Computed values

According to RPBE, tetragonal ordered Hf0.8Zr0.2N(001) surface [I4/m] (remark: on (001), with the saddle 0.11 eV below the gas) has a barrier to splitting gaseous H2O in RPBE of 0.00 eV. At the RPBE level, tetragonal Fe3Co4Al(100) surface [P4/mmm] (remark: on the FeCo side of (100), O next to Fe, H to Co and Fe) shows a barrier to splitting gaseous H2O in RPBE of 0.52 eV, a barrier to splitting adsorbed H2O in RPBE of 0.71 eV and a transition-state energy for splitting H2O in RPBE of 0.52 eV. At the RPBE level, the (110) surface of Cu3BeS4 [I-42m] (remark: on the CuBeS2 side of (110), O next to Be, H to S) shows a barrier to splitting gaseous H2O in RPBE of 0.04 eV, a barrier to splitting adsorbed H2O in RPBE of 0.74 eV, a transition-state energy for splitting H2O in RPBE of 0.039 eV and an energy of H2O's fragments side by side in RPBE of -0.15 eV. At the RPBE level, orthorhombic La3Pd4Sb4(107) surface [Immm] (remark: on (107), with the saddle 0.02 eV below the gas) shows a barrier to splitting gaseous H2O in RPBE of 0.00 eV. According to RPBE, hexagonal Hf2Fe3Ir(10-10) surface [P6_3/mmc] (remark: on (10−10), with the saddle 0.52 eV below the gas) has a barrier to splitting gaseous H2O in RPBE of 0.00 eV. At the RPBE level, monoclinic Nb2NiAs(100) surface [P2_1/m] (remark: on (100), O next to Nb, H to Nb and Ni) shows a barrier to splitting gaseous H2O in RPBE of 0.13 eV, a barrier to splitting adsorbed H2O in RPBE of 0.50 eV and a transition-state energy for splitting H2O in RPBE of 0.13 eV. At the RPBE level, the (11-1) surface of Y2O2(O2) [C2/m] (remark: on (11−1), with the saddle 0.33 eV below the gas) shows a barrier to splitting gaseous H2O in RPBE of 0.00 eV. According to RPBE, tetragonal Ru4Al3B2(100) surface [P4/mmm] (remark: on (100), O next to Al, H to Ru) has a barrier to splitting gaseous H2O in RPBE of 0.37 eV, a barrier to splitting adsorbed H2O in RPBE of 0.78 eV and a transition-state energy for splitting H2O in RPBE of 0.37 eV. At the RPBE level, rhombohedral Sc3Hf5N8(01-12) surface [R-3m] (remark: on the ScHfN2 side of (01−12), with the saddle 0.12 eV below the gas) shows a barrier to splitting gaseous H2O in RPBE of 0.00 eV. At the RPBE level, the (20-1) surface of Zr5N2 [C2/c] (remark: on the Zr side of (20−1), with the saddle 0.43 eV below the gas) shows a barrier to splitting gaseous H2O in RPBE of 0.00 eV. At the RPBE level, cubic Na15Sn4(110) surface [I-43d] (remark: on the second side of (110), with the saddle 0.15 eV below the gas) shows a barrier to splitting gaseous H2O in RPBE of 0.00 eV. At the RPBE level, the (001) surface of Y4AsSe3 [I4/mmm] (remark: on the Y2AsSe side of (001), O next to Y, H to As and Y) shows a barrier to splitting gaseous H2O in RPBE of 0.22 eV, a barrier to splitting adsorbed H2O in RPBE of 0.71 eV and a transition-state energy for splitting H2O in RPBE of 0.22 eV. According to RPBE, orthorhombic ZrTa2B4(112) surface [Immm] (remark: on (112), with the saddle 0.39 eV below the gas) has a barrier to splitting gaseous H2O in RPBE of 0.00 eV. According to RPBE, tetragonal Pt4Cu3Ge(114) surface [I4/mmm] (remark: on (114), O next to Ge, H to Pt) has a barrier to splitting gaseous H2O in RPBE of 0.90 eV, a barrier to splitting adsorbed H2O in RPBE of 1.03 eV and a transition-state energy for splitting H2O in RPBE of 0.90 eV. According to RPBE, tetragonal TaIr3Al2(001) surface [P4/mmm] (remark: on the second side of (001), with the saddle 0.14 eV below the gas) has a barrier to splitting gaseous H2O in RPBE of 0.00 eV. At the RPBE level, orthorhombic MgCoSi2(010) surface [Cmcm] (remark: on (010), with the saddle 0.33 eV below the gas) shows a barrier to splitting gaseous H2O in RPBE of 0.00 eV. At the RPBE level, hexagonal CrCoAs(11-21) surface [P-62m] (remark: on the CoAs side of (11−21), with the saddle 0.02 eV below the gas) shows a barrier to splitting gaseous H2O in RPBE of 0.00 eV. At the RPBE level, trigonal Ti4In2ON(10-10) surface [P-3m1] (remark: on (10−10), with the saddle 0.07 eV below the gas) shows a barrier to splitting gaseous H2O in RPBE of 0.00 eV. At the RPBE level, triclinic Pd13B2(103) surface [P-1] (remark: on (103), next to Pd) shows a barrier to splitting gaseous H2O in RPBE of 0.92 eV, a barrier to splitting adsorbed H2O in RPBE of 1.15 eV, a transition-state energy for splitting H2O in RPBE of 0.917 eV and an energy of H2O's fragments side by side in RPBE of 0.28 eV. According to RPBE, hexagonal ErAgSn(10-12) surface [P6_3mc] (remark: on the Sn side of (10−12), with the saddle 0.49 eV below the gas) has a barrier to splitting gaseous H2O in RPBE of 0.00 eV. At the RPBE level, orthorhombic Ni4Pb3Sn(001) surface [Pmmn] (remark: on (001), nearest to Ni and Pb) shows a barrier to splitting gaseous H2O in RPBE of 0.93 eV and a transition-state energy for splitting H2O in RPBE of 0.93 eV. According to RPBE, tetragonal Ni2PtGa(111) surface [P4/mmm] (remark: on (111), O next to Ni, H to Pt) has a barrier to splitting gaseous H2O in RPBE of 0.79 eV and a transition-state energy for splitting H2O in RPBE of 0.794 eV. At the RPBE level, chalcopyrite copper indium diselenide(110) surface [I-42d] (remark: on (110), O next to In, H to Se) shows a barrier to splitting gaseous H2O in RPBE of 0.59 eV, a barrier to splitting adsorbed H2O in RPBE of 1.04 eV, a transition-state energy for splitting H2O in RPBE of 0.59 eV and an energy of H2O's fragments side by side in RPBE of 0.33 eV. According to RPBE, tetragonal Zr3Cd4(001) surface [I4/mmm] (remark: on the first side of (001), nearest to Cd) has a barrier to splitting gaseous H2O in RPBE of 1.18 eV and a transition-state energy for splitting H2O in RPBE of 1.18 eV.